Crystal, System, Theory, Remark, Work function Φ of the adsorbate/substrate system [eV]
Ir(111) slab with a p(2×2) array of O adatoms in threefold fcc positions (¼ monolayer), "intact adsorbed SiBr4, coverage = 0.98/nm2", r2SCAN on r2SCAN+rVV10 geometries, "at best metastable, as a reacted form is lower", 5.54
"bare θ-TaN(0001), ending in Ta", "reacted MoF6 (split into F4Mo (on Ta) and 2 × F (on Ta)), coverage = 1.12/nm2", r2SCAN on r2SCAN+rVV10 geometries, "the surface is metastable, as it has a lower form; other products may be lower", 5.30
Co(0001) (clean surface), "adsorbed product of the step WCl5 → WCl4* + Cl*, coverage = 1.19/nm2", r2SCAN on r2SCAN+rVV10 geometries, the program warned about the relaxation's electronic state; the product may have lower forms, 5.18
Pt(111) (clean surface), "adsorbed product of the step OMe* → O* + CH3* (earlier: OMe is adsorbed alone), coverage = 0.94/nm2", r2SCAN on r2SCAN+rVV10 geometries, the program warned about the relaxation's electronic state; the product may have lower forms, 5.50
NH-terminated TiN(111) (1 ML of NH on the sites of the next N layer), "intact adsorbed NH2, coverage = 1.08/nm2", r2SCAN on r2SCAN+rVV10 geometries, "an idealized termination; at best metastable, as a reacted form is lower; a bond of the surface opens", 2.31
Mo(110) (clean surface), "intact adsorbed Hf(OiPr)4, coverage = 0.65/nm2", r2SCAN on r2SCAN+rVV10 geometries, -, 3.36
bare Ru(0001), "reacted Ru(EtCp)2 (rearranged), coverage 0.99 per nm²", r2SCAN on r2SCAN+rVV10 geometries, other products may be lower, 3.54
Al(111) (clean surface), "intact adsorbed Hf(NEtMe)4, coverage = 0.69/nm2", r2SCAN on r2SCAN+rVV10 geometries, -, 2.85
Rh(111) (clean surface), "reacted GaCl3 (split into ClGa (on Rh) and 2 × Cl (on Rh)), coverage = 1.01/nm2", r2SCAN on r2SCAN+rVV10 geometries, other products may be lower, 5.47
"bare NiSi(010), in the setting Pnma, whose b is the shortest axis", "intact adsorbed InCl3, coverage 0.89 per nm²", r2SCAN on r2SCAN+rVV10 geometries, "the thin slab distorts; the surface is metastable, as it has a lower form; partly dissociated, with a bond stretched by over 18%; at best metastable, as a reacted form is lower", 4.68